Computed values

At the r²SCAN level, W₃SiN₅ (P-6m2) shows a heat of formation of -0.42 eV atom⁻¹.